Simulation summary

formula	case	method	remark	bond-parallel Cartesian force constant k<sub>∥</sub> between the two bonded atoms [eV/Å²]
hydroxylated β-Ga<sub>2</sub>O<sub>3</sub>(010) (5.8 terminal OH/nm², 5.8 bridging OH/nm²)	band of the antisymmetric Ga-O stretch of OH bonded to two Ga (mixed with the skeletal bend at OH bonded to two Ga; Ga-O stretch of OH bonded to Ga; 8 modes per cell), supercell cross-section 1.4 nm²	r2SCAN+rVV10	noisy force constants	10.1
hydroxylated bixbyite In2O3(111), with 3.4 bridging OH per nm²	band of the symmetric Si-C stretch of CH3 bonded to Si (one mode per cell) at the reacting site after the step O-H* + SiMe3(NMe2) → O-SiMe3* + HNMe2, 1.8 nm² cell	r2SCAN+rVV10	noisy force constants; the product may have lower forms	14.3